Simulation summary

DFT (PBEsol) predicts that a neutral vacancy on the Mo sublattice (V(Mo)) in Mo₂N₃Zr (P6₃/mcm, No. 193) (cell size N_atoms = 36) has a DOS within ~0.4 eV of EF of 0.387 states/eV per atom.